{"formula": "MgIrCoAl", "sg": "F-43m", "case": "(110)-oriented surface, 4.2 Å film", "xc": "HSE06 hybrid DFT", "density of states N(E) averaged over approximately E_F ± 0.2 eV [states/eV per atom]": 0.325, "spin polarization ratio near the Fermi energy [%]": -18.16, "maximum local spin moment [μB]": 2.003}
{"formula": "Y2CoAl4Ge2", "case": "slab cut parallel to the (001) plane, about 10 Å thick (on the ordered crystal's own axes)", "xc": "BEEF-vdW", "remark": "doubtful", "density of states N(E) averaged over approximately E_F ± 0.2 eV [states/eV per atom]": 0.613}
{"formula": "Cu2Sb2S5", "sg": "C2/m", "xc": "mBEEF", "density of states N(E) averaged over approximately E_F ± 0.2 eV [states/eV per atom]": 0.568}
{"formula": "Ni4Au2Si7", "sg": "C2/m", "case": "(001)-oriented surface, 7.5 Å film", "xc": "r2SCAN meta-GGA", "density of states N(E) averaged over approximately E_F ± 0.2 eV [states/eV per atom]": 0.461}
{"formula": "Sc6PtTe2", "sg": "P-62m", "xc": "HSE06 hybrid DFT", "density of states N(E) averaged over approximately E_F ± 0.2 eV [states/eV per atom]": 0.844}
{"formula": "W3MoCr2", "sg": "P4/mmm", "case": "(110)-oriented surface, 8.6 Å film", "xc": "HLE17", "density of states N(E) averaged over approximately E_F ± 0.2 eV [states/eV per atom]": 1.003}
{"formula": "VW2", "sg": "I4/mmm", "case": "(001)-oriented surface, 13.9 Å film", "xc": "DFT (PBEsol)", "density of states N(E) averaged over approximately E_F ± 0.2 eV [states/eV per atom]": 1.083}
{"formula": "Rh4Zn3Sb", "sg": "I4/mmm", "case": "(100) surface, 4.3 Å film", "xc": "DFT-LDA", "density of states N(E) averaged over approximately E_F ± 0.2 eV [states/eV per atom]": 0.795}
{"formula": "WRu3Si2", "sg": "P4/mmm", "case": "(101) surface, 11.0 Å film", "xc": "r2SCAN meta-GGA", "density of states N(E) averaged over approximately E_F ± 0.2 eV [states/eV per atom]": 0.510}
{"formula": "Ir2CoZn", "case": "(100) film, about 9 Å thick, with Ni for the outermost Co", "xc": "optPBE-vdW", "density of states N(E) averaged over approximately E_F ± 0.2 eV [states/eV per atom]": 1.063, "spin polarization ratio near the Fermi energy [%]": -12.82, "maximum local spin moment [μB]": 0.725}
{"formula": "Ni4AgAl5", "sg": "P4/mmm", "xc": "DFT (PBEsol)", "density of states N(E) averaged over approximately E_F ± 0.2 eV [states/eV per atom]": 0.373}
{"formula": "MgNbPt2", "sg": "P4/mmm", "case": "(110)-oriented surface, 10.1 Å film", "xc": "r²SCAN+SOC", "density of states N(E) averaged over approximately E_F ± 0.2 eV [states/eV per atom]": 0.568}
{"formula": "HfAuAl", "sg": "P-6m2", "case": "(11-20) surface, 4.4 Å film", "xc": "DFT (PBEsol)", "density of states N(E) averaged over approximately E_F ± 0.2 eV [states/eV per atom]": 0.958}
{"formula": "Ca3PdGa3Ge2", "sg": "P-62m", "case": "(10-10) surface, 6.0 Å film", "xc": "WC", "density of states N(E) averaged over approximately E_F ± 0.2 eV [states/eV per atom]": 0.905}
{"formula": "Ru4Co", "sg": "R-3m", "case": "(10-11) surface, 9.1 Å film", "xc": "DFT (PBEsol)", "density of states N(E) averaged over approximately E_F ± 0.2 eV [states/eV per atom]": 1.432, "spin polarization ratio near the Fermi energy [%]": -3.48, "maximum local spin moment [μB]": 1.403}
{"formula": "Ni2CuAl2", "sg": "R3m", "case": "(11-20)-oriented surface, 5.3 Å film", "xc": "HSE03", "density of states N(E) averaged over approximately E_F ± 0.2 eV [states/eV per atom]": 0.371}
{"formula": "MgNi4As2", "sg": "P42/mnm", "case": "(001) surface, 5.5 Å film", "xc": "DFT (PBEsol)", "density of states N(E) averaged over approximately E_F ± 0.2 eV [states/eV per atom]": 0.824}
{"formula": "Zr2TaSe5Te", "sg": "Cm", "xc": "rev-vdW-DF2", "density of states N(E) averaged over approximately E_F ± 0.2 eV [states/eV per atom]": 0.394}
{"formula": "BaCa2Au2", "sg": "I4/mmm", "xc": "MS-PBEl", "density of states N(E) averaged over approximately E_F ± 0.2 eV [states/eV per atom]": 0.596}
{"formula": "Pt2Ni3Al5", "sg": "P2/m", "case": "(110)-oriented surface, 10.9 Å film", "xc": "mBEEF", "density of states N(E) averaged over approximately E_F ± 0.2 eV [states/eV per atom]": 0.430}
{"formula": "La6P5S", "sg": "C2/m", "case": "(010)-oriented surface, 6.3 Å film", "xc": "r2SCAN meta-GGA", "density of states N(E) averaged over approximately E_F ± 0.2 eV [states/eV per atom]": 0.410}
{"formula": "SrNiAl2", "sg": "R3m", "xc": "vdW-DF-cx", "density of states N(E) averaged over approximately E_F ± 0.2 eV [states/eV per atom]": 0.651, "average Fermi velocity [10⁵ m/s]": 4.107}
{"formula": "LaPdGe2", "case": "slab cut parallel to the (001) plane, about 9 Å thick", "xc": "DFT (PBEsol)", "density of states N(E) averaged over approximately E_F ± 0.2 eV [states/eV per atom]": 0.515}
{"formula": "MgSc4Al5", "sg": "P4/mmm", "case": "(101)-oriented surface, 12.5 Å film", "xc": "DFT-LDA", "density of states N(E) averaged over approximately E_F ± 0.2 eV [states/eV per atom]": 0.823}